r2SCAN+rVV10 gives monoclinic (P21/c) ZrO2 with Ce on 12.5% of the cation sites, with the dopants filling adjacent cation planes in turn, normal to the polar phase's b axis (stress-free, Zr28Ce4O64 cell) a mean Born effective charge of Ce of 5.53 e, a mean Born effective charge of Zr of 5.37 e and a mean Born effective charge of O of -2.69 e.